First-principles data

formula  symmetry  system  functional  calculated band gap Eg [eV]
ZrHfGaC  No. 156  -  r²SCAN+rVV10  0.0
C14H14F2N2OZn  No. 2  -  HSE06+D3  2.8
VSn  No. 139  -  SCAN  0.0
Au2Cu3NiIn2  No. 38  -  HSE12+SOC  0.0
GaAl3P4  No. 25  (100) biaxial strain, ε = -1.5%  HSE06  2.1
Sn5S2Se4Te4  No. 156  -  HSE06  0.0
HfTiSSe3  No. 6  -  N12-SX  0.5
BaCaZn2Sn2  No. 44  at 4 gigapascals  r²SCAN  0.0